{"formula": "gas-phase reaction NH3 + Si(O)(OSiH3)2 → Si(OH)(NH2)(OSiH3)2", "case": "second reactant: a molecular model of a silanone, which is an Si=O; surface modeled: silica", "xc": "CCSD(T)//ωB97X-D3(BJ)", "remark": "not checked against measurements", "ΔH of reaction at 298 K [kJ mol⁻¹]": -254.5}
{"formula": "wurtzite ZnO", "sg": "#186", "case": "oxygen vacancy (V(O)), charge +1, spin 1/2, about C3v symmetry, nucleus: O with 4 Zn at 1.97 Å, 4.9 Å from the atom with the most spin, mean of 6 alike", "xc": "PBEsol on HSE06 geometries", "remark": "this charge is never the stable one", "a_iso(¹⁷O) [MHz]": -2.17, "anisotropic part b of the ¹⁷O hyperfine interaction (A∥ = a_iso + 2b) [MHz]": -0.31, "¹⁷O quadrupole coupling constant [MHz]": 0.03, "net spin within the atom's Voronoi cell [electrons]": 0.003}
{"formula": "amorphous In-Ga-Zn-O (In:Ga:Zn = 1:1:4)", "case": "Zn atom (neighbours O at 1.92, 1.94 and 2.03 Å; nearest metal Zn at 2.84 Å; 1.9 Å from the defect) at an O vacancy (charge +1; the missing O was bonded to 4 Zn; nearest metals Zn at 1.9 Å, Zn at 2.1 Å, Zn at 2.3 Å, Zn at 3.1 Å and In at 3.5 Å)", "xc": "HSE06 on r²SCAN geometries", "remark": "a learned potential made the glass; this form is never the stable one in HSE06", "site-projected s spin magnetisation (PAW sphere) [electrons]": 0.040, "p-projected spin density integrated over the atomic PAW sphere [electrons]": 0.038, "d-orbital spin population in the atom's PAW sphere [electrons]": 0.009}
{"formula": "polar Pca2₁ phase of HfO2 with 6.25 cat.% Ce", "case": "clamped to the polar phase's (111) plane at -3% biaxial strain, in its own lowest orientation, one quasi-random Hf30Ce2O64 cell", "xc": "PBEsol", "remark": "not checked against measurements", "shortest axis of the pseudocubic unit cell [Å]": 5.007, "pseudocubic lattice parameter bpc, with apc ≤ bpc ≤ cpc [Å]": 5.029, "largest of the three pseudocubic cell lengths [Å]": 5.174}
{"formula": "low-density amorphous InGaZnO4 (5.53 g/cm³)", "case": "Ga atom (bonded to 4 O; 3.67 Å from the defect) at an O vacancy (charge 0; the missing O was bonded to 1 In, 2 Ga and 1 Zn; nearest metals Zn at 1.5 Å, Ga at 1.7 Å, Ga at 2.3 Å, In at 2.4 Å and Ga at 3.7 Å)", "xc": "r2SCAN", "remark": "not checked against measurements; a learned potential made the glass; with the core hole its sign may differ", "Ga 1s binding energy shift without final-state effects, relative to the Ga average in the defect-free film [eV]": -0.02, "Ga 1s binding energy shift in the initial-state approximation, relative to the same atom without the defect [eV]": 0.03}
{"formula": "monoclinic HfO2", "sg": "#14", "case": "iron interstitial (Fe(i)), charge +2, spin 2, about Ci symmetry, nucleus: O with 1 Fe at 1.98 Å and 3 Hf at 2.11 to 2.21 Å, 1.98 Å from the atom with the most spin, mean of 2 alike", "xc": "HSE06", "p-projected spin magnetization within the atom's PAW sphere [electrons]": 0.059}
{"formula": "amorphous TiO2 with 4.1 OH per 100 Å² of surface", "case": "reaction MoF6 → MoF5* + F*, 1.46 nm² cell, gas at 10 Pa", "xc": "transition-state theory on rev-vdW-DF2//r²SCAN+rVV10", "remark": "this method missed its lab check on sticking probabilities; a lower path may exist; one patch of a glass that a learned potential made; the product can fall back, so it assumes a further step that takes 1 s", "log10(net TOF / s⁻¹) at 150 °C, without competing reactions": -1.4, "log10(net TOF / s⁻¹) at 250 °C, without competing reactions": -3.5, "log10(net TOF / s⁻¹) at 350 °C, without competing reactions": -4.9, "log10(net TOF / s⁻¹) at 450 °C, without competing reactions": -5.9}
{"formula": "amorphous Si3N4 with 4.3 NH2 and 4.3 NH per 100 Å² of surface", "case": "reaction N-H* + Hf(MeCp)2Me2 → N-Hf(MeCp)2Me* + CH4 (Hf(MeCp)2Me2 = dimethylbis(methylcyclopentadienyl)hafnium) at a full inhibitor layer of acetic acid (bound by AcOH + NH2* → C2H3O2* + NH3; 4.3 per nm²), less one molecule per cell,, 1.16 nm² cell", "xc": "r²SCAN+rVV10", "remark": "not checked against measurements; crowded by its periodic images; its edge-sharing tetrahedra may be unusually reactive; one patch of a glass that a learned potential made; the slab has a lower form", "activation barrier from the adsorbed state [eV]": 1.90}